Crystal; Space group; Case; Functional; Remark; Work function Φ [eV]
La8Zn; I4/mmm; (110) surface, 15.1 Å film; r2SCAN meta-GGA; -; 2.9
Zr2PdGa(110) surface; P4/mmm, #123; 10.7 Å thick film; DFT-LDA; -; 4.1
TiTa2NbC4; P4mm; (110) surface, 8.8 Å film; DFT (PBEsol); doubtful; 3.7
Au4Ag3In2; -; (001)-oriented slab, ca. 8 Å thick, in the ordered crystal's own setting; HSE06 hybrid DFT; -; 4.3
CuAl5(110) surface; Pmmm, #47; 9.0 Å thick film; r2SCAN meta-GGA; -; 3.9
V11Ru(001) surface; Immm, #71; 12.5 Å thick film; r2SCAN meta-GGA; -; 4.9
Sc8RuCu2(110) surface; C2/m, #12; 4.5 Å thick film; r²SCAN+SOC; -; 3.0
MgTaGe; -; (001)-oriented slab, ca. 14 Å thick, in the ordered crystal's own setting; DFT (PBEsol); -; 4.0
Zr5C4N; Immm; (010) surface, 4.6 Å film; HSE06 hybrid DFT; -; 2.6
DyAl2Si2; P-3m1; (10-11) surface, 12.6 Å film; DFT (PBEsol); not the ground state; 3.7
Mg2MnNi3(10-10) surface; P63/mmc, #194; 8.4 Å thick film; HSE06 hybrid DFT; doubtful; 3.9
MnNi3Ga(110) surface; C2/c, #15; 7.8 Å thick film; SOGGA; -; 4.6
PdNi2Al3(110) surface; P4/mmm, #123; 8.2 Å thick film; HISS; doubtful; 4.9
MgGa2; -; (0001)-oriented slab, t ≈ 10 Å, outermost Ga atoms replaced with Al; r2SCAN meta-GGA; -; 4.5
AgZnTe2; -; (110)-oriented slab, with a thickness of about 9 Å; DFT (PBEsol); -; 5.3
iridium diboride(001) surface; Pmmn, #59; 8.0 Å thick film; r2SCAN meta-GGA; -; 4.3
CuAl4(10-11) surface; R-3m, #166; 4.9 Å thick film; DFT-LDA; -; 4.4
CuSn2; -; (001) film, about 12 Å thick, with Al for the outermost Sn; r2SCAN meta-GGA; -; 4.1
BaAuGe(11-20) surface; P-6m2, #187; 4.4 Å thick film; HSE06 hybrid DFT; -; 3.4
HfGeTe(100) surface; P4/nmm, #129; 5.8 Å thick film; DFT (PBEsol); -; 4.4
KSmF4; Pnma; (001) surface, 15.3 Å film; DFT (PBEsol); doubtful: the run may have ended in a false, metastable or unconverged electronic or spin state; 4.5
La2Pd2Sn; -; (100)-oriented slab, ca. 12 Å thick, in the ordered crystal's own setting; DFT (PBEsol); -; 2.7
Nb4RhPt3(110) surface; P4/mmm, #123; 5.9 Å thick film; HSE06 hybrid DFT; -; 4.5
Ir3InAl2(110) surface; P4/mmm, #123; 4.2 Å thick film; HSE06 hybrid DFT; -; 4.9